At the PBE level, Ag2Sc in I4/mmm (+1.5% uniaxial deformation along [110]) shows an average strain perpendicular to the loading direction of -0.264 %.
According to LDA, ordered Si0.5Ge0.5 in P3m1 (+0.5% uniaxial deformation along [1-100]) has an average strain perpendicular to the loading direction of -0.086 %.
According to PBEsol, CoIrRu in P3m1 (+2% uniaxial deformation along [11-20]) has an average strain perpendicular to the loading direction of -0.460 %.
According to PBEsol, CoFeMn in P3m1 (+1.6% uniaxial deformation along [11-20]) (remark: doubtful) has an average strain perpendicular to the loading direction of -0.307 %.
According to PBE, bismuth oxyselenide (Bi2O2Se) in I4/mmm (-0.75% uniaxial deformation along [001]) has an average strain perpendicular to the loading direction of 0.137 %.
At the PBE level, Co8MoNbTa2 in P3m1 (-1.6% uniaxial deformation along [0001]) shows an average strain perpendicular to the loading direction of 0.474 %.
At the PBEsol level, Zr2CN in R-3m (-0.75% uniaxial deformation along [11-20]) shows an average strain perpendicular to the loading direction of 0.167 %.
At the PBEsol level, KLaHf2O6 in I-42m (-1.5% uniaxial strain along [001]) shows an average strain perpendicular to the loading direction of 0.439 %.